Calculations on BaSrPt2O6 (P3m1) with MS2 yield a computed electronic band gap of 2.2 eV.